Calculated properties

- Si$_3$As$_4$ in P31c: r2SCAN+D3(BJ) (remark: doubtful: it includes the strain energy of another functional's geometry) formation energy 0.10 eV per atom
- HfTi$_2$MnO$_6$ in R3: r²SCAN (remark: doubtful: it includes the strain energy of another functional's geometry) formation energy -3.05 eV per atom